Simulation summary

* monoclinic PtPd₂NiSi₄ (space group Pm), uniaxial strain ∥ [010]: +2%: PET-OMAD-S (machine-learned potential) strain energy 1.525 meV atom⁻¹, uniaxial stress σ (positive in tension) 1.787 GPa
* monoclinic MnFe₂Pd₃Ni₆ (space group Pm), uniaxial strain ∥ [001]: -1.5%: MACE-MPA-0 (machine-learned potential) strain energy 1.705 meV atom⁻¹, uniaxial stress σ (positive in tension) -2.881 GPa
* monoclinic HfGe₂SiO₈ (space group Pm), (001) biaxial strain, ε = -1.6%: DFT-LDA (remark: doubtful: it includes the strain energy of another functional's geometry) strain energy 3.984 meV atom⁻¹
* orthorhombic MnFe₂Ni₃ (space group Pmma), uniaxial strain ∥ [001]: -0.75%: MEAM (force field) strain energy 0.385 meV atom⁻¹, uniaxial stress σ (positive in tension) -1.419 GPa
* monoclinic Be₃ZnO₃Se (space group Pm), uniaxial strain ∥ [100]: -1.5%: GGA-PBE strain energy 0.625 meV atom⁻¹, uniaxial stress σ (positive in tension) -1.442 GPa
* C14 Laves phase NbFe₂, (0001) biaxial strain, ε = -3%: MEAM (force field) strain energy 21.78 meV atom⁻¹, average in-plane stress (tensile positive) -9.032 GPa
* Ta2Nb4AsP5 (space group Imm2), +3% uniaxial strain along [001], other dimensions held: GGA-PBEsol strain energy 10.97 meV atom⁻¹, uniaxial stress σ (positive in tension) 7.628 GPa
* SiO2 (space group Pccn), +0.8% biaxial strain in the (100) plane: non-SCC DFTB (tight binding) strain energy 1.066 meV atom⁻¹, average in-plane stress (tensile positive) 1.632 GPa
* orthorhombic Ta₂WMoSi₈ (space group Cmm2), (100) in-plane biaxial strain of -3%, no out-of-plane cell relaxation: MACE-MPA-0 (machine-learned potential) strain energy 56.97 meV atom⁻¹, average in-plane stress (tensile positive) -23.71 GPa
* trigonal Hf₂WMo₃N₆ (space group P3m1), uniaxial strain ∥ [0001]: +0.8%: PET-OMAD-S (machine-learned potential) strain energy 1.135 meV atom⁻¹, uniaxial stress σ (positive in tension) 4.225 GPa
* hexagonal TiMoSe₄ (space group P6̄m2), applied [0001]–[112̄0] shear of +0.75%: PBE+D3(BJ) strain energy 0.046 meV atom⁻¹, tangential stress 0.101 GPa
* rhombohedral AlIn₂GaO₆ (space group R3), (0001) biaxial strain, ε = -3%: PBE+D3(BJ) strain energy 25.92 meV atom⁻¹, average in-plane stress (tensile positive) -12.51 GPa